Calculated properties

Na2Ga2O2SSe in Pm, +2% biaxial (001) strain at constant perpendicular cell length
functional: mBJ
computed direct band gap: 4.381 eV

CaCu in Cmcm, on the lattice of SrCu
functional: DFT-PBEsol
density of electronic states g(E) within roughly 0.2 eV on either side of the Fermi level: 0.558 states/eV per atom
mean magnitude of the group velocity on the Fermi surface: 5.386 10⁵ m/s
direction-averaged ωp: 4.626 eV
orientationally averaged ρλ figure of merit: 15.35 10⁻¹⁶ Ω m²